## SrCuAgGeS3Se (space group P1)
HISS results
V/N: 22 Å³/atom

## ordered Hg0.4Cd0.6S0.4Te0.6 (space group Imm2), fixed Hg2Zn3S2Te3 cell
r²SCAN results
average nearest-neighbor distance: 2.564 angstrom
average of the 4 shortest interatomic distances from the Cd site: 2.583 angstrom

## Sc4AuGa3 (space group P4/mmm)
HSEsol results
near-Fermi-level density of states (DOS, window half-width ≈ 0.2 eV): 0.459 states/eV per atom

## ordered Zr2Si0.5Sn0.5 (space group I422)
mBEEF results
remark: doubtful: it includes the strain energy of another functional's geometry
E_f: -0.6 eV atom⁻¹